Simulation summary

Si(100)-(2×1), with one H on each dimer atom, band of the symmetric Mo-Cl stretch of Cl bonded to Mo (mixed with the motion of the slab's own bonds; one mode per cell) at the reacting site after the step Si-H* + MoCl5 → Si-MoCl4* + HCl, 1.2 nm² cell
functional: rev-vdW-DF2
remark: the product may have lower forms; less sure, as it couples to atoms that were held
harmonic wavenumber: 366 cm-1

SiO2(101) (α-cristobalite, 4.9 single silanols/nm²), band of the antisymmetric Si-Cl stretch of Cl bonded to Si (2 modes per cell) at the reacting site after the step O-H* + Si(nPr)Cl3 → O-SiCl3* + C3H8, 1.6 nm² surface cell
functional: r2SCAN+rVV10
remark: such values missed their lab check in r2SCAN+rVV10; the product may have lower forms
harmonic wavenumber (intensity-weighted mean): 611 cm-1
harmonic wavenumber with D in place of H: 606 cm-1

beta-silicon nitride (P63/m, no. 176), Si-B pair (Si_{N}–B_{Si}), charge +2, C1 symmetry, local vibrational mode: the 2nd highest of 2, in a phonon gap
functional: PBEsol at r2SCAN's lattice
remark: its lab check passed, but had no case like this; may lie within the host's longitudinal optical band
harmonic wavenumber: 768 cm-1

4H-SiC (P63mc), Mg on Si's site next to Mg on Si's site, 4H polytype, charge -1, C1 but nearly Cs symmetry, local vibrational mode: the 2nd highest of 3, mostly of atoms other than the defect's Mg, in a phonon gap
functional: HSE06 at r2SCAN's lattice
remark: its lab check passed, but had no case like this; the ground state's spin is unsure
harmonic wavenumber: 702 cm-1